DD-RSH-CAM run on monoclinic Hf₂TiGeO₈ (#10), neutral V(O) center (next to 2 Ge and 1 Hf), 24-atom supercell finished: calculated widest band gap in the vicinity of the Fermi level = 2.205 eV, calculated highest occupied to lowest unoccupied eigenvalue gap = 2.141 eV